DFT results

[DFT-LDA] C [R-3m], uniaxial strain ∥ [11-20]: -1%: minimum optical phonon frequency ω_min at the Γ point (imaginary modes negative) = 14.33 cm-1
[DFT (PBE)] wurtzite InP: minimum optical phonon frequency ω_min at the Γ point (imaginary modes negative) = 51.96 cm-1
[SevenNet-0 (machine-learned potential)] Cs4GaVCl12 (cesium gallium vanadium chloride) [R-3m]: minimum optical phonon frequency ω_min at the Γ point (imaginary modes negative) = 16.23 cm-1
[SevenNet-l3i5 (machine-learned potential)] Co-Cu-Sn compound CoCuSn8 [C222]: minimum optical phonon frequency ω_min at the Γ point (imaginary modes negative) = 35.30 cm-1
[DFT (PBEsol)] GaBP2 [P3m1], (0001) in-plane biaxial strain of +2%, no out-of-plane cell relaxation: minimum optical phonon frequency ω_min at the Γ point (imaginary modes negative) = 117.6 cm-1
[DFT (PBEsol)] BP, sheet: minimum optical phonon frequency ω_min at the Γ point (imaginary modes negative) = 301.3 cm-1
[PET-OMat-S (machine-learned potential)] Pt2Co2SiSn3 [Pm]: minimum optical phonon frequency ω_min at the Γ point (imaginary modes negative) = 46.54 cm-1
[PBE+D3(BJ)] 1T-HfSe2 [P-3m1], (0001) plane strained biaxially by -2%: minimum optical phonon frequency ω_min at the Γ point (imaginary modes negative) = 99.94 cm-1
[DFT (PBE)] ZrSiC2 [P3m1]: minimum optical phonon frequency ω_min at the Γ point (imaginary modes negative) = 18.51 cm-1
[PBE+D3(BJ)] BiSbSTe2 [R3m]: minimum optical phonon frequency ω_min at the Γ point (imaginary modes negative) = 47.11 cm-1
[SevenNet-l3i5 (machine-learned potential)] RbKMg2F6 (rubidium potassium magnesium fluoride) [Fm-3m]: minimum optical phonon frequency ω_min at the Γ point (imaginary modes negative) = 107.3 cm-1
[DFT (PBE)] SiGe [Amm2], +2.4% biaxial strain in the (100) plane, other dimensions held: minimum optical phonon frequency ω_min at the Γ point (imaginary modes negative) = 79.79 cm-1
[SevenNet-0 (machine-learned potential)] AlB4N5 [R3m]: minimum optical phonon frequency ω_min at the Γ point (imaginary modes negative) = 157.5 cm-1
[PET-OMAD-S (machine-learned potential)] Cu2ZrSb2 (copper zirconium antimonide) [P-3m1]: minimum optical phonon frequency ω_min at the Γ point (imaginary modes negative) = -77.16 cm-1
[DFT-LDA] ZnCdSeTe [Pmm2]: minimum optical phonon frequency ω_min at the Γ point (imaginary modes negative) = 46.63 cm-1
[EAM (force field)] Co-Ni compound CoNi3 [R-3m]: minimum optical phonon frequency ω_min at the Γ point (imaginary modes negative) = 46.77 cm-1